Simulation summary

crystal & space group & system & method & remark & result \\
\hline
Ru$_{2}$In$_{3}$Pb & No. 51 & - & LDA & doubtful: it includes the strain energy of another functional's geometry & energy relative to the Fmmm order 2.329 meV/atom \\
Y3PbC & Pm-3m & - & HSE06 & - & density of states within about 0.2 eV of the Fermi level 0.380 states/eV per atom \\
Ca$_{6}$Bi$_{2}$O & No. 225 & - & PET-OMat-S (machine-learned potential) & - & bulk modulus 31 GPa \\
ScAu & Pm-3m & - & LDA & - & bulk modulus 129 GPa \\
Hg$_{5}$SeTe$_{4}$ & No. 119 & [001], [110] shear strain component = +5.4% & Stillinger-Weber (force field) & - & energy relative to the unstrained cell 5.416 meV/atom; shear stress 0.985 GPa \\
MgPd$_{6}$Ga & No. 123 & - & MACE-MPA-0 (machine-learned potential) & - & bulk modulus 122 GPa \\
Mo3Al & Fm-3m & - & vdW-DF-cx & - & density of states within about 0.2 eV of the Fermi level 0.820 states/eV per atom; mean Fermi velocity 4.521 10⁵ m/s \\
CaAuAl$_{4}$Ge$_{2}$ & No. 166 & - & PET-OMat-S (machine-learned potential) & without LO-TO splitting & highest zone-center phonon 285 cm-1 \\
MoCu5 & P-62m & on the lattice of MoNi5 & LDA & - & computed band gap 0.00 eV \\
CuBS$_{2}$ & No. 4 & +1.5% [001] uniaxial strain, lateral dimensions fixed & mBJ & doubtful & hole mass (harmonic mean over directions) 1.577 m_e \\
C$_{20}$H$_{16}$Br$_{4}$FeS$_{8}$Se$_{8}$ & No. 2 & +1% strain applied along the [010] axis & r2SCAN+D3(BJ) & - & magnetic moment 0.08 μB/atom \\
chalcopyrite CdSiAs2 & I-42d & -2% uniaxial strain along [001] & r²SCAN & - & electron effective mass 0.08 m_e \\